Calculated properties

According to DFT (PBEsol), CdMgSeTe in I212121 (remark: doubtful) has an εs of 9. According to DFT (PBEsol), the lithium tin iodide LiSn2I5 in C2 (uniaxial [100] strain of +2%) has an εs of 29. According to DFT (PBEsol), Sr2CN2BrI in Cm has an εs of 8. According to DFT (r2SCAN), K2GaInO4 in P2/m has an εs of 12.